Computed values

- Lu3MgC (Pm-3m): r2SCAN volume 22.5 Å³/atom
- Mn8FeGe (P2_1): r2SCAN magnetic moment 0.88 Bohr magnetons per atom
- NaHg2TaF6 (Fm-3m): r2SCAN formation energy from the elements -2.65 eV per atom
- VI3 (Cmcm): r2SCAN+rVV10 ρ 5.00 g cm⁻³, formation energy with respect to competing phases 129 meV atom⁻¹, atomisation energy per atom 2.89 eV per atom; vs experiment: VI3 (R-3): density = 5.14 g/cm³ (293 K, pycnometer)
- Na2O2 (Pnma): r2SCAN magnetic moment 0.00 Bohr magnetons per atom
- Ba2NdFeO5 (Ima2): r2SCAN+U ρ 6.36 g cm⁻³, formation energy with respect to competing phases 12 meV atom⁻¹
- La5MgPdSi3 (Imm2), non-spin-polarized: r2SCAN formation energy from the elements -0.67 eV per atom
- NaClO4 (I4_1/a), non-spin-polarized: r2SCAN computed direct band gap 6.42 eV
- Lu2Te5O13 (P-1): G0W0 from r2SCAN (with r2SCAN's spin-orbit coupling added) computed G0W0+SOC direct band gap 4.95 eV, computed difference between the direct and fundamental band gaps (G0W0+SOC) 0.12 eV
- Na6BiH2Br (P63/mmc): r2SCAN r2SCAN high-frequency relative permittivity 4.91
- Ti3Tc3Ge2Si (P-62m): r2SCAN modulus of elasticity in shear 120 GPa, E 302 GPa
- Li4BaS3 (I-42m): r2SCAN ρ 2.54 g cm⁻³, formation energy with respect to competing phases 371 meV atom⁻¹, atomisation energy per atom 3.52 eV per atom
- KLu(SO4)2 (C2): HSE06 computed direct band gap 8.11 eV
- Co4Ni5H (I4/mmm): r2SCAN max. atomic moment 2.02 μB, saturation magnetization 1.27 T, absolute spin polarisation at the Fermi level 64 %, FM stabilisation energy against the most favourable competing order 42 meV per magnetic atom
- LaNbC2 (P6_3/mmc): r2SCAN ρ 7.02 g cm⁻³, formation energy with respect to competing phases 116 meV atom⁻¹, atomisation energy per atom 6.76 eV per atom, density of states at the Fermi level 0.37 per eV per atom
- NiMnSe2 (R3m): r2SCAN magnetic moment 0.00 Bohr magnetons per atom